Calculations on LiMg2Sc2AsS4 in C2/m (carriers: holes) with HSE06 without spin-orbit coupling, at 300 K yield a density-of-states mass of the holes in HSE06 without spin-orbit coupling of 0.86 mₑ.